DFT results

When the (110) surface of MnFe2Ni (P4mm) (5.2 Å film) is calculated with r²SCAN (remark: doubtful: it includes the strain energy of another functional's geometry), the surface formation energy is 1.33 J/m².
When the (11-20) surface plane of lutetium thallium sulfide LuTlS2 (R-3m, #166) (film thickness 5.8 Å) is calculated with GGA-PBEsol, the surface formation energy is 0.85 J/m².
When the (010) surface plane of PtAg3 intermetallic (C2/m, #12) (film thickness 8.5 Å) is calculated with PET-MAD-S 1.6 (machine-learned potential), the surface formation energy is 1.32 J/m².
When the RuGeSi(001) surface (P4/nmm, #129) (film thickness 10.7 Å) is calculated with DFT-LDA (remark: doubtful: it includes the strain energy of another functional's geometry), the surface formation energy is 1.30 J/m².
When the (010) surface plane of Ta5Mo intermetallic (Cmmm, #65) (film thickness 20.8 Å) is calculated with N12, the surface formation energy is 2.83 J/m².
We ran GGA-PBEsol on the (100) surface of Ti3Zr2C2N3 (C2/m) (9.0 Å film) and found that its surface formation energy is 3.84 J/m².
When the (110) surface of HfGe2 (Cmcm) (11.0 Å film) is calculated with HSE (remark: doubtful: it includes the strain energy of another functional's geometry), the surface formation energy is 1.62 J/m².
When the (010) surface plane of francium lithium arsenide FrLi2As (Pmmn, #59) (film thickness 17.6 Å) is calculated with BLYP, the surface formation energy is 0.19 J/m².
When the Ag2PO4(001) surface (Fddd, #70) (film thickness 14.8 Å) is calculated with DFT-LDA (remark: doubtful: it includes the strain energy of another functional's geometry), the surface formation energy is 0.97 J/m².
We ran DFT-LDA on the (100) surface of CaScTaIr2 (I-4m2) (8.7 Å film) (remark: doubtful: it includes the strain energy of another functional's geometry) and found that its surface formation energy is 1.71 J/m².
We ran r2SCAN+D3(BJ)-ATM on the CdHg2Se2Te(100) surface (Cmc21, #36) (film thickness 19.8 Å) (remark: doubtful: it includes the strain energy of another functional's geometry) and found that its surface formation energy is 0.24 J/m².
When the (101) surface plane of NbNi intermetallic (P4/mmm, #123) (film thickness 13.2 Å) is calculated with HSE12s (remark: doubtful: it includes the strain energy of another functional's geometry), the surface formation energy is 2.39 J/m².
We ran GGA-PBEsol on the (100) surface of FePt (C2/m) (17.3 Å film) and found that its surface formation energy is 2.02 J/m².
When the (10-11) surface plane of indium tin bromide InSnBr3 (R-3, #148) (film thickness 12.8 Å) is calculated with r²SCAN (remark: doubtful: it includes the strain energy of another functional's geometry), the surface formation energy is 0.09 J/m².
When the Pb4SnS2Se3(010) surface (Cm, #8) (film thickness 6.4 Å) is calculated with r²SCAN, the surface formation energy is 0.44 J/m².
We ran rev-vdW-DF2 on the (11-20) surface plane of SrZn2In intermetallic (R3m, #160) (film thickness 8.8 Å) (remark: doubtful: it includes the strain energy of another functional's geometry) and found that its surface formation energy is 0.76 J/m².